First-principles data

| formula | space group | theory | remark | energy of mixing from Si2GeN4 and ZrSi2N4 in the I-42d structure [meV/atom] |
|---|---|---|---|---|
| GeN8Si4Zr | I-4 | GGA-PBEsol | doubtful: it includes the strain energy of another functional's geometry | 79.68 |